Computed values

V3B2 in P4/mbm, (001)-oriented single crystal, current in the (001) plane at 90° to [100], completely diffuse boundary scattering at the surfaces / r²SCAN + a Boltzmann size-effect model (remark: not checked against measurements; its bulk resistivity comes from a calculation that missed its lab check) / film resistivity ρ at t = 5 nm, T = 295 K 40.7 uOhm cm / film resistivity ρ at t = 10 nm, T = 295 K 26.5 uOhm cm / film resistivity ρ at t = 20 nm, T = 295 K 18.9 uOhm cm
hexagonal NbSi2, (11-20)-oriented single crystal, current in the (11-20) plane at 90° to [0001], completely diffuse boundary scattering at the surfaces / r²SCAN + a Boltzmann size-effect model (remark: not checked against measurements; its bulk resistivity comes from a calculation that missed its lab check) / film resistivity ρ at t = 5 nm, T = 295 K 63.9 uOhm cm / film resistivity ρ at t = 10 nm, T = 295 K 51.2 uOhm cm / film resistivity ρ at t = 20 nm, T = 295 K 45.0 uOhm cm
epsilon-Au3In, top-surface normal (010), J ∥ [100], single crystal, p = 0, b > a setting / r²SCAN + a Boltzmann size-effect model (remark: not checked against measurements; its bulk resistivity comes from a calculation that missed its lab check) / film resistivity ρ at t = 5 nm, T = 295 K 18.4 uOhm cm / film resistivity ρ at t = 10 nm, T = 295 K 13.5 uOhm cm / film resistivity ρ at t = 20 nm, T = 295 K 11.2 uOhm cm
NiSi in Pmmn, top-surface normal (100), J in the surface plane, J ⊥ [010], single crystal, p = 0, b > a setting / r²SCAN + a Boltzmann size-effect model (remark: not checked against measurements; its bulk resistivity comes from a calculation that missed its lab check) / film resistivity ρ at t = 5 nm, T = 295 K 12.6 uOhm cm / film resistivity ρ at t = 10 nm, T = 295 K 9.96 uOhm cm / film resistivity ρ at t = 20 nm, T = 295 K 8.49 uOhm cm
eta2-CuAl in C2/m, (110)-oriented single crystal, current in the (110) plane at 90° to [1-10], completely diffuse boundary scattering at the surfaces / r²SCAN + a Boltzmann size-effect model (remark: not checked against measurements; its bulk resistivity comes from a calculation that missed its lab check) / film resistivity ρ at t = 5 nm, T = 295 K 14.1 uOhm cm / film resistivity ρ at t = 10 nm, T = 295 K 9.78 uOhm cm / film resistivity ρ at t = 20 nm, T = 295 K 7.32 uOhm cm
Mo3B2 in P4/mbm, (101)-oriented single crystal, current in the (101) plane at 90° to [010], completely diffuse boundary scattering at the surfaces / r²SCAN + a Boltzmann size-effect model (remark: not checked against measurements; its bulk resistivity comes from a calculation that missed its lab check) / film resistivity ρ at t = 5 nm, T = 295 K 27.6 uOhm cm / film resistivity ρ at t = 10 nm, T = 295 K 24.1 uOhm cm / film resistivity ρ at t = 20 nm, T = 295 K 22.4 uOhm cm
L10 PdCd, (101)-oriented single crystal, current in the (101) plane at 90° to [010], completely diffuse boundary scattering at the surfaces / r²SCAN + a Boltzmann size-effect model (remark: not checked against measurements; its bulk resistivity comes from a calculation that missed its lab check) / film resistivity ρ at t = 5 nm, T = 295 K 9.18 uOhm cm / film resistivity ρ at t = 10 nm, T = 295 K 6.42 uOhm cm / film resistivity ρ at t = 20 nm, T = 295 K 4.81 uOhm cm
YPd in Cmcm, orientation-averaged, single crystal, diffuse surface scattering (p = 0) / r²SCAN + a Boltzmann size-effect model (remark: not checked against measurements; its bulk resistivity comes from a calculation that missed its lab check) / film resistivity ρ at t = 5 nm, T = 295 K 33.0 uOhm cm / film resistivity ρ at t = 10 nm, T = 295 K 25.3 uOhm cm / film resistivity ρ at t = 20 nm, T = 295 K 21.3 uOhm cm / film resistivity ρ at t = 50 nm, T = 295 K 18.9 uOhm cm
CrB-type ScSi, (100)-oriented single crystal, current in the (100) plane at 90° to [001], completely diffuse boundary scattering at the surfaces / r²SCAN + a Boltzmann size-effect model (remark: not checked against measurements; its bulk resistivity comes from a calculation that missed its lab check) / film resistivity ρ at t = 5 nm, T = 295 K 47.8 uOhm cm / film resistivity ρ at t = 10 nm, T = 295 K 39.3 uOhm cm / film resistivity ρ at t = 20 nm, T = 295 K 34.7 uOhm cm
Zr2Al in I4/mcm, J ∥ [001] on (110), single crystal, Fuchs-Sondheimer-type diffuse surfaces with p = 0 / r²SCAN + a Boltzmann size-effect model (remark: not checked against measurements; its bulk resistivity comes from a calculation that missed its lab check) / film resistivity ρ at t = 5 nm, T = 295 K 37.8 uOhm cm / film resistivity ρ at t = 10 nm, T = 295 K 34.6 uOhm cm / film resistivity ρ at t = 20 nm, T = 295 K 33.1 uOhm cm
Li2AgAl in F-43m, (110)-oriented single crystal, current in the (110) plane at 90° to [1-10], completely diffuse boundary scattering at the surfaces / r²SCAN + a Boltzmann size-effect model (remark: not checked against measurements; its bulk resistivity comes from a calculation that missed its lab check) / film resistivity ρ at t = 5 nm, T = 295 K 13.7 uOhm cm / film resistivity ρ at t = 10 nm, T = 295 K 10.4 uOhm cm / film resistivity ρ at t = 20 nm, T = 295 K 8.58 uOhm cm
D022 Al3V in I4/mmm, (110) top surface, current along [1-11], single crystal with fully diffuse surfaces, D022 structure / r²SCAN + a Boltzmann size-effect model (remark: not checked against measurements; its bulk resistivity comes from a calculation that missed its lab check) / film resistivity ρ at t = 5 nm, T = 295 K 100 uOhm cm / film resistivity ρ at t = 10 nm, T = 295 K 71.1 uOhm cm / film resistivity ρ at t = 20 nm, T = 295 K 53.4 uOhm cm